Formula & Space group & Case & Functional & Result \\
\hline
Ta₈Ti & I4/mmm, #139 & (100) face, 19.6 Å thick film & HSE06 & WF 3.81 eV \\
Ni₄Rh & I4/m, #87 & (110) face, 4.0 Å thick film & LDA & magnetic moment per atom 0.73 μB per atom \\
MoCo3Si5 & I-4m2 & - & r2SCAN+rVV10 & density of electronic states g(E) within roughly 0.4 eV on either side of the Fermi level 0.276 states/eV per atom \\
GaRh₂Ta & P4/mmm, #123 & (110) face, 6.1 Å thick film & r2SCAN & density of electronic states g(E) within roughly 0.2 eV on either side of the Fermi level 0.607 states/eV per atom \\